DFT results

Calculations on hexagonal Al1 Ru3 Sb1 Y1 [P6̄m2] with HSE yield a theoretical band gap of 0.00 eV.

With DFT-LDA, we obtain for trigonal Ba3 Mn1 O6 Sb2 [P3̄m1] (at a pressure of 3 GPa) a theoretical band gap of 0.00 eV.

With TPSS, we obtain for D022 NbPd₃ (at a pressure of 8 GPa) a theoretical band gap of 0.00 eV.

Calculations on monoclinic Ca4 Hf1 O8 Pt1 [P2/m] with HSE yield a theoretical band gap of 3.03 eV.